Calculated properties

[r²SCAN] Ga2Au4Cu (R-3m): average Bader volume per Cu atom = 11.1 Å³, average Bader volume per Au atom = 20.8 Å³, average Bader volume per Ga atom = 11.9 Å³
[r²SCAN] Sr2Pt3InSn4 (P-4m2): unscreened plasma frequency = 4.77 eV, v_F,rms = 7.48 ×10⁵ m/s, ρλ = 16.6 ×10⁻¹⁶ Ω m², lowest plasma frequency ω_p = 3.77 eV, maximum plasma frequency = 5.20 eV, product of bulk resistivity and mean free path (ρ_0λ) along the optimal axis = 14.1 ×10⁻¹⁶ Ω m²
[r²SCAN+rVV10] zinc thioindate (R3m): electron effective mass m* = 0.18 m_0
[r²SCAN+rVV10 shifted to the HSE06 gap] MnN2H4F2 (C2/m): refractive index n for 589 nm light polarised at 32° to the c axis = 1.86, 589 nm refractive index along an indicatrix axis inclined at 48° to a = 1.96, n (E ∥ b, λ = 589 nm) = 2.37